Be in place of Ga at the interface of HfN(111) on GaN(0001) (2.85×10¹⁴ per cm²) was studied in HSE06 (remark: another sort of site lies lower; the reference site may not be converged; a lone dopant may differ; an idealized interface; the same calculation in r2SCAN failed its lab check on Si and Ge), where its segregation energy (from the interior of GaN) equals -1.53 eV.
Within HSE06, In0.25Ga0.75N on GaN(0001) with Cl incorporated interstitially at the interface (at a coverage of 2.85 × 10¹⁴ atoms cm⁻²) is found to have a segregation energy (from the interior of GaN) of -1.11 eV, a segregation energy (from the interior of In0.25Ga0.75N) of -0.28 eV, a partition energy (inside In0.25Ga0.75N less inside GaN) of -0.83 eV and a shift of the band offsets (In0.25Ga0.75N less GaN) of 1.00 eV.
Within r²SCAN, Si→Sb substitution at the NiSi(100)/Si(111) junction interface (at a coverage of 1.3 × 10¹⁴ atoms cm⁻²) (remark: the contact is strongly strained; the reference site may not be converged; an idealized interface; this method failed its lab check) is found to have a segregation energy (from the interior of Si) of -0.58 eV, a segregation energy (from the interior of NiSi) of -0.86 eV and a partition energy (inside NiSi less inside Si) of 0.28 eV.
Within r²SCAN, F as an interstitial at the interface of C49-TiSi2(010) on Si(001) (1.69×10¹⁴ per cm²) (remark: another sort of site lies lower; the contact is strongly strained; a lone dopant may differ; an idealized interface; this method failed its lab check) is found to have a segregation energy (from the interior of Si) of -2.02 eV, a segregation energy (from the interior of C49-TiSi2) of -3.89 eV and a partition energy (inside C49-TiSi2 less inside Si) of 1.87 eV.